compound	system	functional	remark	shortest adsorbate–surface C–Ti distance [Å]
AlMe3 adsorbed on TiN(111), with a full layer of O in the places of the next N	molecularly adsorbed at 1.08 per nm²	rev-vdW-DF2	an idealized termination; at best metastable, as a reacted form is lower in r2SCAN+rVV10; a bond of the surface opens	2.15